Computed values

LaCo2Ga5 (#71) | SevenNet-l3i5 (machine-learned potential) | ΔH_f -0.47 eV/atom